Calculated properties

crystal, symmetry, case, observed, functional, remark, harmonic mean of the directional hole effective masses [m_0]
orthorhombic Cd4PTe2Br, No. 25, +0.8% uniaxial strain along [100], -, DFT (PBE), doubtful: the gap is so narrow that the bands may be inverted, 0.334
trigonal Ga3PAs2, No. 156, -, -, PBE+D3, -, 0.092
Ba2TiPbO6, P4/mmm, -, -, AM05, -, 1.252
cubic ZnTe, No. 216, -, hole mass = 0.6 m_e (zincblende), DFT (PBE), -, 0.194
trigonal GeBi3SbTe7, No. 156, -, -, rev-vdW-DF2, -, 0.070
rhombohedral AlBNAs, No. 160, -, -, r2SCAN meta-GGA, -, 0.300
TlNbO3, Pbcm, -, -, DFT (PBEsol), doubtful, 1.485
monoclinic ordered Hf0.25Zr0.5Ti0.25O2, No. 6, -, -, DFT (PBE), -, 2.991